Within PBE, KNaH2SeS (Pm) (remark: doubtful: the cell and its end members may not have kept one structure) is found to have an energy of mixing from KNaH2S2 and KNaH2Se2 in the Pm structure of -1.807 meV/atom.